| Crystal | System | Theory | Remark | Result |
|---|---|---|---|---|
| bare W(110) | reaction C4H10O3P* + H2O → BuPO3H2 + OH* at a full inhibitor layer of butylphosphonic acid (bound by BuPO3H2 → PC4H10O3* + ½ H2; 5.4 per nm²), 1.48 nm² cell, gas at 10 Pa | transition-state theory on r2SCAN+rVV10 | this method missed its lab check on layers' densities and losses; other bonds change too | log10 of the reverse rate constant in s⁻¹ (250 °C) 10.5; Arrhenius activation energy of desorption of the gaseous product (250 °C) 1.33 eV; log10 of the prefactor of desorption of the gaseous product in s⁻¹ (250 °C) 22.8; log10 of the rate constant of desorption of the gaseous product in s⁻¹ (250 °C) 10.0 |
| clean (100)-oriented TiN surface | reaction MoOF4 → MoOF3* + F* at a full inhibitor layer of butanethiol (bound by BuSH → C4H9S* + ½ H2; 5.6 per nm²), less one molecule per cell,, 1.78 nm² periodic slab, gas held at 10 Pa | transition-state theory on rev-vdW-DF2//r2SCAN+rVV10 | not checked against measurements; from a constrained structure, not a true saddle; the inhibitors move aside, over an unknown barrier; the reference layer relaxed to a lower form; the top may be a constrained point on the way into the layer; with estimated vibrations | log10 of the reverse rate constant in s⁻¹ (400 °C) 5.6 |
| bare Cu(111) surface | reaction Hf(NEtMe)4 → C12H31HfN4* + H* (by C-H scission; Hf(NEtMe)4 = tetrakis(ethylmethylamido)hafnium) at a full inhibitor layer of acetic acid (bound by AcOH → C2H3O2* + ½ H2; 6.7 per nm²), less one molecule per cell,, 1.48 nm² periodic slab, gas held at 10 Pa | transition-state theory on optB88-vdW//r2SCAN+rVV10 | not checked against measurements; a product has no bond to the surface, and might desorb; an unconfirmed saddle; the inhibitors move aside, over an unknown barrier; with estimated vibrations | log10 of the reverse rate constant in s⁻¹ (250 °C) 5.7 |
| bare Ru(0001) | reaction [C2H5O]* + MoO2Cl2 → Cl* + [C2H5O]MoO2Cl at a full inhibitor layer of ethanol (bound by EtOH → C2H5O* + ½ H2; 5.7 per nm²), 1.57 nm² cell, gas at 10 Pa | transition-state theory on optB88-vdW//r2SCAN+rVV10 | not checked against measurements; a higher saddle may lie on the way; a lower path may exist; from a constrained structure, not a true saddle; the top may be a constrained point on the way into the layer; with estimated vibrations | log10 of the reverse rate constant in s⁻¹ (400 °C) 6.0; log10 of the reaction probability per collision (400 °C) -3.9 |
| amorphous HfO2 with 6.7 OH per 100 Å² of surface | reaction O-H* + HfI4 → O-HfI3* + HI at a full inhibitor layer of bis(dimethylamino)dimethylsilane (bound by SiMe2(NMe2)2 + H* → SiC4H12N* + C2H7N; 1.7 per nm²), 1.19 nm² periodic slab, gas held at 10 Pa | transition-state theory on optB88-vdW//r2SCAN+rVV10 | not checked against measurements; an unconfirmed saddle; one patch of a glass that a learned potential made; other bonds change too; with estimated vibrations | log10 of the reverse rate constant in s⁻¹ (250 °C) -4.8; log10 of the reaction probability per collision (250 °C) 0.0 |